DFT results

With r²SCAN, we obtain for Pb_Hf in HfZrTiN3 [P3m1, trigonal] (1 out of 4) a unit-cell edge length a of 3.218 Å, a cell length c of 7.733 Å, a mean dopant-site bond length (CN = 6) of 2.433 Å and a relative change in mean atomic volume of 4.386 %. Calculations on a (001) film of Fe2Co (about 12 Å thick ({110} on the underlying cubic axes)) with GGA-PBE yield a unit-cell edge length a of 2.833 Å, a b of 4.035 Å, an average nearest-neighbor distance ⟨dNN⟩ of 2.431 Å and a geometric thickness (center to center of the outermost atoms) of 9.958 Å.